Calculated properties

According to HSE12s, the (100) facet of Sc₂Co₂Si (space group C2/c) (12.7-Å-thick slab) (remark: doubtful: it includes the strain energy of another functional's geometry) has a surface energy of 1.86 J/m².